| compound | system | functional | remark | valence band maximum below the vacuum level [eV] |
|---|---|---|---|---|
| lead(II) bromide | sheet | rev-vdW-DF2 | - | 7.18 |
| Zn2PBr | sheet, two layers, turned 180°, Br over P | HSE06 | doubtful | 4.75 |
| indium monoselenide | sheet, double layer, 180° relative rotation, Se facing a hollow of the other layer | HSEsol | - | 6.09 |
| gallium(II) selenide | sheet, double layer, 180° relative rotation, Se facing a hollow of the other layer | r2SCAN+D3(BJ) | - | 5.69 |
| ordered In$_{0.5}$Ga$_{0.5}$S | sheet, two stacked monolayers, same orientation, sulfur over hollow sites | PBE+D3(BJ) | doubtful | 5.77 |
| tungsten disulphide | sheet, two monolayers stacked with a 180° twist, sulfur above sulfur | LDA | - | 5.74 |
| GaInSeTe | sheet | PBE+D4 | doubtful | 5.41 |
| indium monosulfide | sheet, bilayer, 0° twist, S atop In | PBEsol+D3(BJ) | - | 6.00 |
| tin(IV) sulfide | sheet | HSE06 | - | 7.36 |
| SbScTe$_{3}$ | sheet, two monolayers stacked with a 180° twist, tellurium above deeper-lying tellurium | r2SCAN+rVV10 | doubtful | 3.52 |
| SSeW | sheet, bilayer, 0° twist, Se atop S | LDA+SOC | doubtful | 5.79 |
| MoSSe | sheet, two layers, parallel, S over a hollow | PBE+D3(BJ) | doubtful | 4.39 |
| Bi2SeTe2 | sheet, two layers, parallel, Te over Se | r²SCAN | doubtful | 5.99 |
| Y2Te2Se | sheet, two layers, turned 180°, Te over Te | r2SCAN+D3(BJ)-ATM | - | 6.15 |
| PtO2 | sheet, two layers, parallel, O over a deeper O | PBE+D3(BJ) | - | 6.96 |
| cadmium(II) fluoride | sheet, two monolayers stacked with a 180° twist, fluorine above fluorine | PBE+D3(BJ) | - | 8.77 |